formula  case  theory  remark  result
CH2* + O* → CH* + OH* on Ru(10-11)  -  r2SCAN+rVV10//rev-vdW-DF2  not checked against measurements  reaction energy (each species adsorbed separately) -0.41 eV
bare Mo(110)  reaction MoOF4 → MoOF3* + F*, 1.12 nm² cell  optB88-vdW//r2SCAN+rVV10  not checked against measurements  reaction energy (from the separated reactants to the adsorbed products, with the surface annealed) -4.32 eV
dissociation of adsorbed CF3C(O)CC(CF3)O into CF2C(O)CC(CF3)O* and F* on Al-terminated θ-CuAl2(001)  -  r2SCAN+rVV10//rev-vdW-DF2  not checked against measurements  reaction energy (each species adsorbed separately) -1.52 eV
the reaction cyclo[CH2CHCHCHCHCH]* → C6H6* + H* on W(110)  -  optB88-vdW//rev-vdW-DF2  not checked against measurements  reaction energy (each species adsorbed separately) -0.87 eV